When the (11-20) trigonal Ge3 Si2 Sn1 surface (P3m1, No. 156) (8.1 Å film, hydrogen-capped) is calculated with r2SCAN, the γ (relative to bulk and molecular H2) is 0.195 J m⁻².

We ran r2SCAN on a neutral Al-on-vanadium antisite in V2AlC MAX phase (32-atom cell, from the pure elements) and found that its E_f is 1.49 eV.